First-principles data

A 2D sheet of lead monosulfide was studied in rev-vdW-DF2, where its ionization potential equals 4.6 eV. P2TaOsO8 (space group I-4) was studied in DFT-PBE, where its calculated band gap equals 0.3 eV. Within DFT-r2SCAN, delafossite CuRhO2 (space group R-3m) (+0.8% uniaxial strain along [1-100]) (remark: doubtful) is found to have a mean electron effective mass of 0.56 electron masses. Within DFT-PBEsol, PtCaO2 (space group R-3m) is found to have a density of 7.461 g/cm³, a mean distance to the nearest neighbour of 1.991 Å, a lattice constant a of 3.314 Å, a lattice constant c of 18.75 Å and a mean distance from the Ca site to its 6 nearest neighbours of 2.274 Å. PbSiGe2 (space group P-4m2) was studied in DFT (LDA), where its density of states within about 0.2 eV of the Fermi level equals 0.104 states/eV per atom. Within DFT-PBE, Zr3Ti4N7 (space group Immm) (-1% biaxial strain in the (100) plane) is found to have a longest distance from Ti to its first shell of neighbours of 2.212 Å and a strain normal to the (100) plane of 0.633 %. Within DFT-PBEsol, Fe4Co5Pt (space group Cmmm) (-0.5% uniaxial strain along [001]) is found to have a density of states within about 0.2 eV of the Fermi level of 0.965 states/eV per atom, a spin polarisation near the Fermi level of -64.07 %, a largest spin moment on one atom of 2.580 μB, an energy relative to the unstrained cell of 0.225 meV/atom and a uniaxial stress, positive in tension of -1.086 GPa. RuFe3Pb4 (space group R3) (on the lattice of RuFe3Sn4) was studied in TPSS, where its net magnetic moment equals 0.6 μB per atom.